DFT results

monoclinic (P21/c) Hf0.5Zr0.5O2 with N on 9.38% of the anion sites and compensating vacancies on 4.69% of the O sites, stress-free, one quasi-random Hf16Zr16O55N6 cell by r²SCAN+rVV10 → crystal density 7.859 g/cm3, effective polar phonon wavenumber 350 cm^-1
the gas-phase dissociative electron attachment e⁻ + RuCl2(OH) → RuCl(OH) + Cl⁻ by CCSD(T)//ωB97X-D3(BJ) (remark: not checked against measurements; a ground state's spin is unsure) → thermodynamic threshold (T = 0 K) -0.95 eV
P substituting for Ti at the (131) twin boundary in C54 TiSi2, 1.37 solute atoms per nm², with a the shortest axis and c the longest by PBEsol + Landauer transport (remark: the same calculation in r2SCAN missed its lab check on pure metals' clean boundaries; may not be converged) → solute contribution to the specific grain boundary resistance -0.19 fΩ m², area-specific resistance 1.73 fΩ m², average reflection probability R 51.9 %, area-normalised Landauer conductance, G/A 0.2998 ×10¹⁵ S/m²
gaseous NI, name: nitrogen monoiodide by ωB97M-V//ωB97X-D3(BJ) (remark: not checked against measurements; spin-contaminated) → vertical ionization energy 9.88 eV, adiabatic IP 9.83 eV, E(neutral) − E(anion) at the optimised anion geometry (weakly bound fragments) 2.86 eV
BCl₃ on an unpassivated Si(100) wafer surface, p(2×2) with buckled dimers, coverage 0.85 per nm², reacted: split into BCl2 (on Si) and Cl (on Si), 1 B-Cl bond opened by ωB97M-V//r²SCAN+rVV10 (remark: the same calculation in r2SCAN+rVV10 missed its lab check; other products may be lower) → reactive chemisorption energy, gas-phase reference (negative = exothermic) -2.50 eV
gas-phase reaction Al(Me-amd)(CH3)2 → Al(Me-amd) + C2H6, Me-amd: N,N'-dimethylacetamidinate by CCSD(T)//PBE0-D3(BJ) (remark: not checked against measurements) → reaction enthalpy at 298 K 179.0 kJ/mol
gas-phase reaction Si(OCH3)3(CH2CH2CH3) + Si(CH3)(OSiH3)3 → Si(CH3)(OCH3)2(CH2CH2CH3) + Si(OCH3)(OSiH3)3, second reactant: a molecular model of a methyl; surface modeled: a low-k organosilicate by ωB97X-D3(BJ) → r(Si–C) for the bond formed in the first product 1.86 Å, Mayer bond order of the new Si-C bond in the first product 1.17, Hirshfeld stockholder charge on the first product's silicon atom 0.47 e, newly formed Si–O bond distance in product 2 1.62 Å, Mayer's bond order for the new silicon-oxygen bond in the second-listed product 1.24, q_Hirshfeld(Si) at the reaction site in the second product 0.60 e
AlN, titanium-on-aluminum substitution, neutral, 1 unpaired electron, 1e20 defects/cm³, averaged over directions by HSE06 (partly with r²SCAN force constants) + T-matrix and Boltzmann transport (remark: the same calculation in r2SCAN missed its lab check; leaves out scattering by the defect's spin or reorientation) → κL reduction at 300 K 47 %, additional thermal resistivity at 300 K 2.6 m K/kW